Simulation summary

| Crystal | Symmetry | Method | Result |
|---|---|---|---|
| Pd₃Sb₂S₂ | I2₁3, #199 | r²SCAN | Pd 4d PDOS per atom integrated over occupied states 9.1; occupied Pd 4d band centre relative to E_F -3.68 eV; Sb 5s PDOS per atom integrated over occupied states 1.8; occupied Sb 5s band centre relative to E_F -9.36 eV; Sb 5p PDOS per atom integrated over occupied states 3.0; occupied Sb 5p band centre relative to E_F -3.57 eV |
| MnNaCs₂F₆ | C2/m, #12 | r2SCAN+U shifted to the HSE06 gap | optical absorption edge at 1 μm⁻¹ (direct transitions only) 5.45 eV; calculated excess of the optical onset over the energy gap 1.97 eV; optical absorption edge at 10 μm⁻¹ (direct transitions only) 6.88 eV; linear absorption coefficient (direct transitions, 589 nm) 0.00 per μm; η_max of an ideal 0.5 μm thick solar cell (direct transitions only) 0.2 % |
| ScAg₅F₈ | C2, #5 | r²SCAN | n-type DOS effective mass 0.54 m0; effective density of states in the conduction band at 300 K 9.9e+18 per cm³; ΔE to next CB 3.35 eV; effective mass of holes 20 m0; hole density-of-states effective mass 14 m0; effective valence band density of states (300 K) 1.3e+21 per cm³ |
| OsAc₃Li₂O₉ | P-3m1, #164 | r²SCAN | T_Curie 169 K; magnetic transition temperature from mean-field theory (MFT) 255 K; Weiss temperature 255 K; bandwidth of spin-wave excitations 208 meV |